compound	space group	case	measured	method	result
orthorhombic TiLaO2N	Ima2	-	-	HSE	net magnetic moment 0.00 μB per atom
cubic Tc4Mo3Zr	Im-3m	-	-	r²SCAN	net magnetic moment 0.00 μB per atom
triclinic Si2P4O3F2	P-1	-	-	r²SCAN+rVV10	density 2.35 g/cm³; energy above competing phases 28 meV/atom; cohesive energy 5.10 eV/atom
chalcopyrite GaAgS2	-	temperature: 300	-	r²SCAN	share of the heat-carrying phonons' scattering that is by four-phonon collisions at 300 K by the Boltzmann equation in r2SCAN 31 %; free path beyond which half of the heat is carried at 300 K by the Boltzmann equation in r2SCAN 15.1 nm
trigonal Tc3NbZr2	P-3m1	-	-	r²SCAN+rVV10	mean absorption of a small sphere in water from 700 to 1350 nm 6.6 μm² per μm³; mean absorption of a small sphere in water from 400 to 700 nm 7.7 μm² per μm³
tetragonal Rh4Ca3K9Si4	P4/nmm	-	-	r²SCAN, for the best-conducting or the mean polarisation	energy of the lowest plasmon for the best-conducting or the mean polarisation 4.61 eV
NiHg4	Im-3m	-	formation enthalpy = -2.4 kcal/mol	r²SCAN	formation energy -0.01 eV per atom
monoclinic BS	C2/m	-	-	r²SCAN+rVV10	density 2.48 g/cm³; energy above competing phases -48 meV/atom; cohesive energy 5.18 eV/atom
LiPt2Be	Fm-3m	-	-	GGA-PBEsol	resistivity at 300 K of a square wire 8 nm wide, with spin-orbit coupling 15.3 μΩ cm
tetragonal In5RhTh	P4/mmm	-	-	GGA-PBEsol	resistivity at 300 K of a square wire 8 nm wide 23.7 μΩ cm
monoclinic Nb2Ca2O7	P21	-	refractive index = 2.17 (single crystal, greatest principal value)	r²SCAN, of the electrons alone, at long wavelengths	refractive index 2.114; birefringence 0.120
Zn2AlSbN4	I-4	-	-	r²SCAN	volume 12.2 Å³ per atom
rhombohedral RuLa2C	R-3m	-	-	r²SCAN	volume 21.8 Å³ per atom
tetragonal CdCaGe	P4/nmm	-	-	GGA-PBE	volume 24.3 Å³ per atom
BaPb2S3	Pmmn	-	-	r²SCAN+rVV10	mean electron effective mass 0.60 electron masses
tetragonal TlAc2	I4/mcm	-	-	the learned potential PET-MAD, at its own relaxed structure and not DFT's	volume in a learned potential, at its own relaxed structure 40.11 Å³ per atom; formation energy in a learned potential, at its own relaxed structures -0.383 eV per atom; energy above rivals in a learned potential, at its own relaxed structures 27 meV per atom
hexagonal BaLiP	P63/mmc	carriers: electrons	-	PBEsol, with HSE06's band energies	acoustic phonons' share of the electrons' resistance, to the nearest 5% 5 %; electrons' density-of-states mass on HSE06's bands 1.26 mₑ
monoclinic RbICl4	C2/c	-	-	r²SCAN+rVV10	density 3.21 g/cm³; energy above competing phases -56 meV/atom; cohesive energy 2.32 eV/atom
NbZnAl2	I4/mmm	-	-	r²SCAN	logarithmic mean energy of the phonons that couple 25.9 meV; product of λ and the phonons' mean square energy in r2SCAN 140 meV²
rhombohedral MnNiCuTmO6	R3	-	-	r²SCAN	formation energy -1.95 eV per atom
monoclinic Sc2SrTe4	P2/m	-	-	r²SCAN+rVV10	formation energy -1.58 eV per atom
NbO2F	P-6m2	-	NbO2F (Pm-3m): density = 4 g/cm³	GGA-PBEsol	density 3.67 g/cm³
tetragonal NaICl4	P4/mbm	-	-	r²SCAN	electronic permittivity 3.42; lowest optical vibration 37 cm⁻¹; highest vibration at Γ, with the longitudinal shift 309 cm⁻¹; frequency of Na in step with its own copies 81 cm⁻¹
orthorhombic Al2ZnSiP4	Pmn21	-	-	r²SCAN+rVV10	static dielectric constant 10.3
YPd2B2C	I4/mmm	-	-	GGA-PBE	volume 12.8 Å³ per atom
trigonal TiPdTe2	P3m1	-	-	r²SCAN+rVV10	volume 25.9 Å³ per atom
trigonal Sc4Ag3NaS8	P-3m1	-	-	r²SCAN+rVV10	static dielectric constant 21.0
orthorhombic Cd2PtSr	Cmcm	-	-	r²SCAN	share of sunlight that a flat surface absorbs 38 %; plasmonic quality −ε1/ε2 at 532 nm 0.55; reflectance at 532 nm 58 %; transmittance of daylight through a film 10 nm thick 33 %; contrast of the reflectance between polarisations at 532 nm 15 points
trigonal BiNaCs2Cl6	P-3m1	-	-	r²SCAN+rVV10	net magnetic moment 0.00 μB per atom
tetragonal BaLi2As2	I4/mmm	-	-	r²SCAN+rVV10	electron mass in the lightest direction 0.22 mₑ; electron mass in the heaviest direction 0.78 mₑ; density-of-states mass of the electrons 0.77 mₑ; electrons' distance to the next band at their edge 4.60 eV; electrons' least distance to the next band, among the states near their edge 4.04 eV; distance from the electrons' edge to the other spin's 0.00 eV
hexagonal Pt3Ni3Zr2	P-6m2	-	-	phonons alone in r²SCAN, at 300 K	mean free path of electrons at 300 K in r2SCAN 35.8 nm
rhombohedral Sn2Li5	R-3m	-	-	r²SCAN	net magnetic moment 0.00 μB per atom